DFT results

La4Ge3 [I-43d], neutral Ge vacancy, 28-atom cell; r2SCAN meta-GGA (remark: doubtful); D(E) averaged from about 0.4 eV below to about 0.4 eV above EF 0.701 states/eV per atom
tetragonal YSc2GaN [P4/mmm, tetragonal], neutral interstitial O atom, supercell size: 30 atoms; rMS-RPBEl; D(E) averaged from about 0.4 eV below to about 0.4 eV above EF 0.423 states/eV per atom
K4Y2Sb2Se7I [Cm], close pair; r2SCAN meta-GGA; cell parameter a 14.92 Å; b-axis length 17.76 Å; c lattice constant 9.059 Å; minimum I–I separation 4.091 Å
hexagonal Zr6Ga2Al (10-10) [P-62m, hexagonal], film thickness 6.5 Å; DFT (PBEsol); surface energy γ 2.0 J m-2
rhombohedral MnFe4 (0001) [R-3m, rhombohedral], film thickness 8.0 Å; DFT (PBEsol); D(E) averaged from about 0.2 eV below to about 0.2 eV above EF 1.248 states/eV per atom; spin polarization around the Fermi energy 25.52 %; max. atomic spin moment ms 2.651 μ_B
VCrMnSi [F-43m], (110) surface, 4.0 Å film; PBEsol+DMFT; largest long-lived d-shell local moment in the paramagnetic state 1.950 μ_B; instantaneous d-shell moment (maximum over sites) 2.766 μ_B
tetragonal MgCe2Si2 [P4/mbm, tetragonal], neutral Mg-site vacancy, supercell size: 30 atoms; DFT (PBEsol); mean radial displacement of the defect's first coordination shell (positive outward) 0.063 Å; largest displacement of a host atom 0.087 Å
Ba2Pd4AuSn3 [P-4m2], neutral Sn vacancy (4-fold site), 40-atom cell; r2SCAN meta-GGA; D(E) averaged from about 0.4 eV below to about 0.4 eV above EF 0.481 states/eV per atom
Sr2CuGa [R3m], Ca substituting for Sr (site 1 of 2), 1 in 14; DFT (PBEsol); substitution energy 0.0 eV
Cu3SbS4 [Pmn21]; DFT-LDA; D(E) averaged from about 0.4 eV below to about 0.4 eV above EF 0.331 states/eV per atom
monoclinic SnSeO5 [C2/c, monoclinic]; HSE06 hybrid DFT; mean bond length at the Se site for 4-fold coordination 1.640 Å
tetragonal MgPd2Ag [P4/mmm, tetragonal], neutral Ag-on-Mg antisite, supercell size: 32 atoms; r2SCAN meta-GGA; D(E) averaged from about 0.4 eV below to about 0.4 eV above EF 0.311 states/eV per atom
tetragonal SnS (110) [I4/m, tetragonal], film thickness 11.8 Å; DFT-LDA; ionization potential 5.5 eV [expt.: SnS (Pnma): ionisation energy = 4.71 eV (single crystal, 300 K, XPS)]
tetragonal U4Ir4TlIn [P4/m, tetragonal]; r2SCAN meta-GGA (remark: doubtful); formation energy -0.6 eV atom⁻¹
tetragonal Zr3Co2Au [P4/mmm, tetragonal]; r2SCAN meta-GGA (remark: doubtful: the cells may be in different spin or electronic states, so their differences needn't come from the stated change); D(E) averaged from about 0.4 eV below to about 0.4 eV above EF 0.731 states/eV per atom
thortveitite (Sc2Si2O7) [C2/m], Sr substituting for Sc, 1 in 6; HSE06 hybrid DFT (remark: doubtful: it includes the strain energy of another functional's geometry); substitution energy 4.8 eV
Rb2KNaPb4Sb4 [Cm]; HSE06 hybrid DFT; V/N 39 A^3/atom
monoclinic InAl2P2Sb [Cm, monoclinic], N-for-P substitution (next to 3 Al and 1 In), 1/12 substitution; HSE06 hybrid DFT; calculated largest energy gap near the Fermi level 1.034 eV; calculated HOMO-LUMO energy gap ΔEHL 1.034 eV
tetragonal Rb2NaHgF6 [I4/m, tetragonal], Cs-for-Rb substitution, 1/6 substitution; r2SCAN meta-GGA; substitution energy -0.1 eV
LaSc2Al3, thin (110)-oriented layer, ≈12-Å-thick layer, indices in the ordered crystal's lattice basis; HSE06 hybrid DFT; work function 3.5 eV
triclinic Fe3Al2Si3 [P-1, triclinic], Ta-for-Fe substitution (12-fold site), 1/12 substitution; DFT (PBEsol); substitution energy 3.4 eV
Ca2RuGa3 [P63/mmc]; MS-B86bl; D(E) averaged from about 0.4 eV below to about 0.4 eV above EF 0.540 states/eV per atom
tetragonal Ru2PtAl3 [P4/mmm, tetragonal]; HSE06 hybrid DFT; calculated electronic band gap 0.0 eV
In3AlP2As2 [P3m1], Si substituting for As (next to 4 In), 1 in 8; DFT (PBEsol); substitution energy 1.3 eV
tetragonal Mn5Fe3Co4Sn2Si2 [I-42m, tetragonal]; HSE06 hybrid DFT (remark: doubtful: the cell isn't fully relaxed); net spin moment 2.3 Bohr magnetons per atom
LiH2N, Ni-for-Li substitution in a sheet, dopant: Ni, 12.5%; HSE12s (remark: doubtful: the cells may differ in a second way, such as a distortion that only some of them made, so their differences needn't come from the stated change); ionization potential 4.1 eV
monoclinic VSn2O6 [C2/m, monoclinic]; r2SCAN meta-GGA; incompressibility 150 GPa
VMoAs4 [Cm], (010) surface, 9.8 Å film; PET-OMat-S (machine-learned potential); surface energy γ 1.3 J m-2
monoclinic Ni2GeSi [P21/m, monoclinic]; SevenNet-l3i5 (machine-learned potential); arithmetic mean of the Voigt and Reuss shear moduli 45.78 GPa; Young's modulus (Voigt–Reuss–Hill average) 125.6 GPa; ν_VRH 0.371; longitudinal acoustic velocity (polycrystalline average) 5.636 km s⁻¹; transverse elastic wave velocity in the polycrystal 2.550 km s⁻¹; θD from the mean sound velocity 365.4 K
orthorhombic CsRbAuP [Amm2, orthorhombic]; r2SCAN meta-GGA; calculated largest energy gap near the Fermi level 0.953 eV; calculated HOMO-LUMO energy gap ΔEHL 0.953 eV
rhombohedral MoNi2Si3 (11-20) [R3m, rhombohedral], film thickness 7.5 Å; r2SCAN meta-GGA; D(E) averaged from about 0.2 eV below to about 0.2 eV above EF 0.623 states/eV per atom
tetragonal Ti3FeRh2 (110) [P4/mmm, tetragonal], film thickness 6.2 Å; r2SCAN meta-GGA (remark: doubtful); D(E) averaged from about 0.2 eV below to about 0.2 eV above EF 0.813 states/eV per atom